First-principles data

r²SCAN+D3(BJ) predicts that a neutral Te-on-Se antisite defect (next to 1 Bi and 2 Sb) in triclinic Bi₃Sb₃Se₄Te₅ in P1, no. 1 (30-atom cell, from the pure elements) has a formation enthalpy of 0.2 eV. PBE+D3(BJ) predicts that a neutral S vacancy (site 2 of 5) in Hf3ZrS5Se3 in Pm (24-atom cell, from the pure elements) has a formation enthalpy of 4.3 eV. WC predicts that a neutral As-on-Al antisite defect (site 2 of 2) in orthorhombic GaAl₃Sb₂As₂ in Amm2, no. 38 (32-atom cell, from the pure elements) (remark: doubtful: it includes the strain energy of another functional's geometry) has a formation enthalpy of 1.7 eV. r2SCAN predicts that a neutral Se-on-S antisite defect (site 3 of 3) in monoclinic Pb₆S₅Se in P2/m, no. 10 (24-atom cell, from the pure elements) has a formation enthalpy of 0.0 eV. PET-MAD-S 1.6 (machine-learned potential) gives a neutral Zn-on-As antisite defect (next to 1 Sn and 3 Zn) in rhombohedral ZnSnAs₂ in R3m, no. 160 (28-atom cell, from the pure elements) a formation enthalpy of 2.0 eV. LDA gives a neutral O interstitial in GaAl3O6 in R3 (40-atom cell, from the pure elements) (remark: doubtful: it includes the strain energy of another functional's geometry) a formation enthalpy of 2.9 eV. PBEsol predicts that a neutral vacant Ge site in hexagonal Ti₅Ge₃ in P6₃/mcm, no. 193 (32-atom cell, Ge-rich) has a formation enthalpy of 4.2 eV. r2SCAN predicts that a neutral In-on-P antisite in In4PSb3 in Pmm2 (32-atom cell, from the pure elements) (remark: doubtful: it includes the strain energy of another functional's geometry) has a formation enthalpy of 1.3 eV. SevenNet-l3i5 (machine-learned potential) predicts that a neutral As-on-Mg antisite defect in tetragonal MgZn₂As₂P₄ in P4̄2m, no. 111 (36-atom cell, from the pure elements) has a formation enthalpy of 1.1 eV. PBEsol gives a neutral Si vacancy (site 2 of 8) in HfTi2TaSi8 in Pm (24-atom cell, from the pure elements) a formation enthalpy of 0.6 eV. PBEsol gives a neutral vacant Si site (site 5 of 5) in trigonal SnSi₅ in P3m1, no. 156 (24-atom cell, Sn-rich) (remark: doubtful) a formation enthalpy of 2.9 eV. r²SCAN+SOC gives a neutral Hg vacancy (site 5 of 5) in Hg5S3Te2 in Cm (30-atom cell, from the pure elements) (remark: doubtful: it includes the strain energy of another functional's geometry) a formation enthalpy of 1.4 eV. LDA gives a neutral vacant Te site in trigonal Mo₂S₃Te in P3m1, no. 156 (24-atom cell, from the pure elements) (remark: doubtful: it includes the strain energy of another functional's geometry) a formation enthalpy of 1.7 eV. revPBE gives a neutral vacant Sn site in tetragonal SnGe₇ in I4̄2m, no. 121 (32-atom cell, Sn-rich) (remark: doubtful: it includes the strain energy of another functional's geometry) a formation enthalpy of 1.9 eV. PET-OMat-S (machine-learned potential) gives a neutral vacant Hf site in monoclinic HfTeS₂ in P2₁/m, no. 11 (32-atom cell, from the pure elements) (remark: doubtful: it includes the strain energy of another functional's geometry) a formation enthalpy of 5.7 eV. PBE gives a neutral vacant Pt site in monoclinic PtPdSe₂S₂ in P2₁, no. 4 (24-atom cell, from the pure elements) (remark: doubtful: it includes the strain energy of another functional's geometry) a formation enthalpy of 1.7 eV.